We ran HSE06 with spin-orbit coupling on orthorhombic InMg₂SbSe₂ (Imm2, No. 44) (donors: 5, acceptors: 5, bias: 0.3) and found that its theoretical offset of the lowest direct gap above the band gap is 0.02 eV and its electron density-of-states effective mass on the n side is 0.18 m₀.